Computed values

| compound | symmetry | case | method | remark | density of states N(E) averaged over approximately E_F ± 0.4 eV [states/eV per atom] |
|---|---|---|---|---|---|
| L12 NbRu₃ | Pm3̄m, cubic | - | LDA | - | 1.115 |
| Au₃Ag₂Bi₃ | P6₃/mcm, hexagonal | In-on-Ag substitution, 1 of 8 replaced | PBEsol | - | 0.370 |
| NaSr₂Ta₃O₉ | P3̄m1, trigonal | - | BEEF-vdW | - | 0.196 |
| La6SbBi5 | C2/m | Sn substituting for Bi (site 1 of 3), 1 in 15 | LDA | - | 0.301 |
| CaPtAl₄ | Cmcm, orthorhombic | - | r²SCAN+SOC | - | 0.291 |
| HfNi2Si2 | I4/mmm | Ge substituting for Ni, 1 in 10 | HSE06 | - | 0.263 |
| Co₂PtNi₂Al₃ | Cmmm, orthorhombic | neutral Ni-on-Pt antisite defect, supercell of 32 atoms | HSE06 | - | 0.384 |
| V₁₅Co | Cmmm, orthorhombic | neutral vanadium vacancy (site 3 of 7), supercell of 32 atoms | HSE06 | - | 0.998 |
| YNiZnSi₂ | I4̄m2, tetragonal | neutral interstitial Zn, supercell of 25 atoms | PBEsol | - | 0.235 |
| LaMo2Si2C | P4/mmm | Al substituting for Si, 1 in 8 | PBEsol | - | 0.510 |
| SrPdP | P-6m2 | neutral H interstitial, 24-atom cell | HSE06 | doubtful | 0.257 |
| Pd₅Au₂Cu | Pbam, orthorhombic | neutral Au-on-Cu antisite defect, supercell of 32 atoms | r²SCAN+SOC | - | 0.999 |